{"compound": "orthorhombic TaSb2VO10", "space_group": "Amm2, orthorhombic", "system": "(010) biaxial strain, ε_∥ = +2.25%, ε_⊥ = 0", "method": "DFT-PBEsol", "remark": "doubtful", "direction-averaged hole mass m_h (harmonic mean) [m0]": 5.804, "strain-induced change in total energy [meV per atom]": 10.33}
{"compound": "monoclinic Ta2SnS6", "space_group": "C2/m, monoclinic", "method": "PET-OMAD-S (machine-learned potential)", "remark": "doubtful: it includes the strain energy of another functional's geometry", "E_form [eV atom⁻¹]": -0.83}